First-principles data

With r²SCAN, we obtain for amorphous SiO2/largely crystalline HfO2 with an oxide layer whose cations are 75% Sn and 25% Lu (remark: a learned potential made the glass) a shift in threshold voltage of -0.090 V, a change in thickness on adding the layer of 2.695 Å and an E_form per cation w.r.t. crystalline oxide of 0.628 eV. With r²SCAN, we obtain for amorphous SiO2/largely crystalline HfO2 with an oxide layer whose cations are 50% Dy and 50% Ge (remark: a learned potential made the glass) a shift in threshold voltage of -0.188 V, a change in thickness on adding the layer of 2.625 Å and an E_form per cation w.r.t. crystalline oxide of 0.099 eV. With r²SCAN, we obtain for amorphous SiO2/largely crystalline HfO2 with an oxide layer of 75% La and 25% Al (remark: a learned potential made the glass) a shift in threshold voltage of -0.486 V, a change in thickness on adding the layer of 2.662 Å and an E_form per cation w.r.t. crystalline oxide of -0.360 eV. With r²SCAN, we obtain for amorphous SiO2/largely crystalline HfO2 with an oxide layer whose cations are 75% Ti and 25% Mg (remark: a learned potential made the glass) a shift in threshold voltage of -0.209 V, a change in thickness on adding the layer of 2.205 Å and an E_form per cation w.r.t. crystalline oxide of 0.119 eV. Calculations on amorphous SiO2/largely crystalline HfO2 with an oxide layer whose cations are 50% Sn and 50% Zr with r²SCAN (remark: a learned potential made the glass) yield a shift in threshold voltage of -0.092 V, a change in thickness on adding the layer of 2.719 Å and an E_form per cation w.r.t. crystalline oxide of 0.605 eV. With r²SCAN, we obtain for amorphous SiO2/largely crystalline HfO2 with an oxide layer whose cations are 75% Ti and 25% Dy (remark: a learned potential made the glass) a shift in threshold voltage of -0.011 V, a change in thickness on adding the layer of 2.475 Å and an E_form per cation w.r.t. crystalline oxide of 0.060 eV. With r²SCAN, we obtain for amorphous SiO2/largely crystalline HfO2 with an oxide layer of 75% Na and 25% Ti (remark: a learned potential made the glass) a shift in threshold voltage of -1.309 V, a change in thickness on adding the layer of 1.765 Å and an E_form per cation w.r.t. crystalline oxide of -1.028 eV. Calculations on amorphous SiO2/largely crystalline HfO2 with an oxide layer whose cations are 75% Ge and 25% B with r²SCAN (remark: a learned potential made the glass) yield a shift in threshold voltage of -0.161 V, a change in thickness on adding the layer of 2.559 Å and an E_form per cation w.r.t. crystalline oxide of 0.318 eV. With r²SCAN, we obtain for amorphous SiO2/largely crystalline HfO2 with an oxide layer whose cations are 50% Mg and 50% Rb (remark: a learned potential made the glass) a shift in threshold voltage of -1.329 V, a change in thickness on adding the layer of 2.151 Å and an E_form per cation w.r.t. crystalline oxide of -0.940 eV. Calculations on amorphous SiO2/largely crystalline HfO2 with an oxide layer whose cations are 50% Mo and 50% Tm with r²SCAN (remark: a learned potential made the glass) yield a shift in threshold voltage of -0.023 V, a change in thickness on adding the layer of 3.488 Å and an E_form per cation w.r.t. crystalline oxide of -0.068 eV. With r²SCAN, we obtain for amorphous SiO2/largely crystalline HfO2 with an oxide layer of 50% Ta and 50% W, at 3.6×10¹⁴ cations/cm² (remark: a learned potential made the glass; this method failed its lab check) a shift in threshold voltage of -0.165 V, a change in thickness on adding the layer of 2.025 Å and an E_form per cation w.r.t. crystalline oxide of 0.239 eV. Calculations on amorphous SiO2/largely crystalline HfO2 with an oxide layer of 75% Sc and 25% C with r²SCAN (remark: a learned potential made the glass) yield a shift in threshold voltage of -0.112 V, a change in thickness on adding the layer of 2.529 Å and an E_form per cation w.r.t. crystalline oxide of 0.174 eV. Calculations on amorphous SiO2/largely crystalline HfO2 with an oxide layer whose cations are 50% Mo and 50% Pr with r²SCAN (remark: a learned potential made the glass) yield a shift in threshold voltage of -0.447 V, a change in thickness on adding the layer of 3.603 Å and an E_form per cation w.r.t. crystalline oxide of -0.472 eV. With r²SCAN, we obtain for amorphous SiO2/largely crystalline HfO2 with an oxide layer whose cations are 75% Na and 25% Ta (remark: a learned potential made the glass) a shift in threshold voltage of -1.334 V, a change in thickness on adding the layer of 1.985 Å and an E_form per cation w.r.t. crystalline oxide of -0.975 eV. Calculations on amorphous SiO2/largely crystalline HfO2 with an oxide layer whose cations are 50% Ba and 50% Nd with r²SCAN (remark: a learned potential made the glass) yield a shift in threshold voltage of -1.040 V, a change in thickness on adding the layer of 2.916 Å and an E_form per cation w.r.t. crystalline oxide of -0.976 eV. Calculations on amorphous SiO2/largely crystalline HfO2 with an oxide layer whose cations are 75% Tb and 25% Sc with r²SCAN (remark: a learned potential made the glass) yield a shift in threshold voltage of -0.254 V, a change in thickness on adding the layer of 2.485 Å and an E_form per cation w.r.t. crystalline oxide of -0.027 eV. With r²SCAN, we obtain for amorphous SiO2/largely crystalline HfO2 with an oxide layer whose cations are 50% Ac and 50% Sn (remark: a learned potential made the glass) a shift in threshold voltage of -0.503 V, a change in thickness on adding the layer of 3.063 Å and an E_form per cation w.r.t. crystalline oxide of -0.007 eV. Calculations on amorphous SiO2/largely crystalline HfO2 with an oxide layer of 50% Ba and 50% In, at 3.6×10¹⁴ cations/cm² with r²SCAN (remark: a learned potential made the glass; this method failed its lab check) yield a shift in threshold voltage of -0.468 V, a change in thickness on adding the layer of 1.380 Å and an E_form per cation w.r.t. crystalline oxide of -0.755 eV. Calculations on amorphous SiO2/largely crystalline HfO2 with an oxide layer whose cations are 75% Th and 25% B with r²SCAN (remark: a learned potential made the glass) yield a shift in threshold voltage of -0.376 V, a change in thickness on adding the layer of 2.928 Å and an E_form per cation w.r.t. crystalline oxide of 0.416 eV. Calculations on amorphous SiO2/largely crystalline HfO2 with an oxide layer of 75% W and 25% Nb with r²SCAN (remark: a learned potential made the glass) yield a shift in threshold voltage of -0.154 V, a change in thickness on adding the layer of 4.147 Å and an E_form per cation w.r.t. crystalline oxide of 0.109 eV. With r²SCAN, we obtain for amorphous SiO2/largely crystalline HfO2 with an oxide layer whose cations are 75% Y and 25% W (remark: a learned potential made the glass) a shift in threshold voltage of -0.401 V, a change in thickness on adding the layer of 3.010 Å and an E_form per cation w.r.t. crystalline oxide of -0.084 eV. With r²SCAN, we obtain for amorphous SiO2/largely crystalline HfO2 with an oxide layer of 50% P and 50% Y (remark: a learned potential made the glass) a shift in threshold voltage of -0.352 V, a change in thickness on adding the layer of 3.236 Å and an E_form per cation w.r.t. crystalline oxide of -0.652 eV. With r²SCAN, we obtain for amorphous SiO2/largely crystalline HfO2 with a layer of V oxide at 3.6×10¹⁴ cations/cm² (remark: a learned potential made the glass; this method failed its lab check) a shift in threshold voltage of -0.183 V, a change in thickness on adding the layer of 1.880 Å and an E_form per cation w.r.t. crystalline oxide of -0.175 eV. Calculations on amorphous SiO2/largely crystalline HfO2 with a layer of Ra oxide at 3.6×10¹⁴ cations/cm² with r²SCAN (remark: a learned potential made the glass; this method failed its lab check) yield a shift in threshold voltage of -0.875 V, a change in thickness on adding the layer of 1.888 Å and an E_form per cation w.r.t. crystalline oxide of -1.908 eV.